Computed values

[HSE06] Ca2GeO4 (Fd-3m): calculated energy band gap = 4.16 eV
[HSE06] Ba17GaCr12S36 (P1): E_f = -1.65 eV per atom
[HSE06] KAg7Al8O16 (P-6m2): calculated energy band gap = 2.79 eV
[r2SCAN] Ti3SiN (Cmcm), interstitial C: binding energy of a single interstitial C atom = -1.06 eV, excess volume of the cell with one added C atom over the pristine cell = 6.2 Å³, net cell magnetic moment change ΔM for one added C atom = 0.00 μ_B
[r2SCAN] LiMg2GaTe4 (I-42m): r2SCAN-calculated ε_inf = 5.68
[r2SCAN] Heusler Co2FeSn (311) surface: workfunction = 4.20 eV
[r2SCAN+rVV10] PrCuS2 (P21/c) (remark: 4f moments left out): net spin moment = 0.00 Bohr magnetons per atom
[r2SCAN+rVV10] Sc4InN3 (0001) surface (P63/mmc): specific surface energy = 1.91 J m-2
[r2SCAN] Nb2CAs MAX phase (10-12) surface: workfunction = 3.52 eV
[r2SCAN+rVV10] AcI3 (P63/mmc): E_f = -1.67 eV per atom
[r2SCAN] Na3U4O12 (Im-3) (remark: the magnetic order is undecided): highest magnetic moment on any atom = 0.69 μ_B, J_s = 0.00 T, spin polarization ratio at the Fermi energy (absolute value) = 0.00 %
[GW (G0W0 from r2SCAN)] YBiMgSe4 (P2/m), start: r²SCAN: calculated energy band gap = 2.04 eV
[r2SCAN+rVV10] LaGa6 (P4/nbm): net spin moment = 0.00 Bohr magnetons per atom
[HSE06] CuAu2SbS4 (I-42m): V/N = 22.3 Å³ per atom
[the study of adsorption in BEEF-vdW (on RPBE's structures)] ZrTaC2 (10-14) surface (R-3m): Bayesian error estimate σ for the adsorption energy of hydrogen (BEEF-vdW) = 0.11 eV
[DD-r2SCANH with spin-orbit coupling] Zn3(AsO4)(BO3) (Pna21): difference between the lowest direct and fundamental band gaps (E_dir − E_g) in DD-r2SCANH = 0.22 eV
[r2SCAN] Fe2TiO5 (C2/c): modulus of elasticity in shear = 87 GPa, elastic modulus (E) = 228 GPa
[r2SCAN+rVV10] BaMn2O4 (P21/c): bulk modulus B_0 = 98 GPa
[r2SCAN] Mn5O8 (31-1) surface (C2/m): non-dissociative H2O adsorption energy with the r2SCAN functional = -0.66 eV
[r2SCAN] perovskite SrGeO3 (210) surface: specific surface energy = 1.11 J m-2
[r2SCAN] Ag16Ge7RuO24 (1-11) surface (P1): specific surface energy = 0.69 J m-2
[r2SCAN] ScHf3N (Pmn21), dilute W solute: enthalpy of solution of W = 1.05 eV, enthalpy of solution of W at saturation = 1.30 eV, V(cell with one W solute) − V(pristine cell) = -9.0 Å³
[r2SCAN] BaCu9Sn4 (I4/mcm): calculated energy band gap = 0.00 eV
[r2SCAN+rVV10] Hg19As10Br18 (P-1): E_f = -0.39 eV per atom